Q: What does HISS give for amorphous gallium zinc oxide (Ga:Zn = 1:2 in atomic ratio) with interstitial fluorine (at a site where it rests at charge -1 as a fluoride ion, with F bonded to Zn at 2.05 Å, Zn at 2.05 Å, Zn at 2.09 Å, Zn at 2.44 Å, Fermi level at the conduction band minimum, against ½F2) (remark: a learned potential made the glass; not checked against measurements; one site in one model)?
A: The formation energy (charge -1) is -4.25 eV.